First-principles data

At the r²SCAN+rVV10 level, the reaction W(CO)6 → W(CO)5* + CO at a full inhibitor layer of (dimethylamino)trimethylsilane (bound by SiMe3(NMe2) + H* → SiC3H9* + C2H7N; 2.8 per nm²), less one molecule per cell, on amorphous SiO₂ with 4.1 OH/nm² (1.45 nm² cell) (remark: not checked against measurements; one patch of a glass that a learned potential made; the slab has a lower form) shows a transition-state energy relative to the separated reactants of 1.07 eV, an activation barrier relative to the adsorbed state of 1.68 eV, a ΔETS = ETS(with inhibitor) − ETS(without inhibitor), best site on each surface of 0.48 eV, a reaction energy with the products still adsorbed, referenced to the separated reactants of 0.71 eV and an E(separated products) − E(separated reactants) of 0.88 eV.
At the optB88-vdW//r²SCAN+rVV10 level, the reaction AlMe2(OiPr) → AlMe(OiPr)* + Me* (AlMe2(OiPr) = isopropoxodimethylaluminium) at a full inhibitor layer of aniline (bound by aniline → C6H6N* + ½ H2; 1.9 per nm²) on bare Ru(0001) (1.57 nm² cell) (remark: not checked against measurements) shows a transition-state energy relative to the separated reactants of -1.07 eV, an activation barrier relative to the adsorbed state of 0.78 eV and a reaction energy with the products still adsorbed, referenced to the separated reactants of -1.28 eV.